the CsCl-type RhAl(110) / 7 atomic planes of N-terminated rock-salt TaN(111) / CsCl-type RhAl(110) junction, listed from the bottom up, matched at 8:12:8 surface cells, strained by up to 2.9%, each crystal's close-packed rows turned from the last one's by 7° then 7°; DFT (r2SCAN) (remark: an idealized interface; a layer is distorted or partly rebuilt); net Bader charge per unit area of the lower RhAl -1.3 e/nm²; net Bader charge per unit area of the TaN 2.5 e/nm²; net Bader charge per unit area of the upper RhAl -1.2 e/nm²